{"formula": "Ga₀.₉₃₇₅In₀.₀₆₂₅P/GaP₀.₆₈₇₅As₀.₃₁₂₅ heterostructure on GaAs(001)", "xc": "HSE06 + spin-orbit coupling", "electron barrier from the first layer into the second [eV]": 0.103, "hole barrier from the first layer into the second [eV]": -0.115, "calculated first layer's gap [eV]": 1.669, "calculated second layer's gap [eV]": 1.656}
{"formula": "GaAs0.5625Sb0.4375/In0.0625Al0.9375As0.5Sb0.5 on InP(001)", "xc": "HSE06 + spin-orbit coupling", "electron barrier from the first layer into the second [eV]": 0.470, "hole barrier from the first layer into the second [eV]": 0.395, "calculated first layer's gap [eV]": 0.690, "calculated second layer's gap [eV]": 1.555}